| Compound | System | Functional | Wiberg bond index (WBI) between Ga and Br | Lowest Ga–OH2 Wiberg bond index | max. WBI(Ga–OH2) |
|---|---|---|---|---|---|
| aqueous [GaBr2(H2O)4]⁺ | octahedral, singlet | ωB97M-V/SMD//B3LYP-D4 with no outer waters | 0.80 | 0.33 | 0.35 |